Simulation summary

Q: What does PBEsol give for a two-dimensional (2D) nanosheet of Pb2SSe (+4% uniaxial strain along the shortest lattice vector) (remark: doubtful)?
A: The EA is 3.48 eV.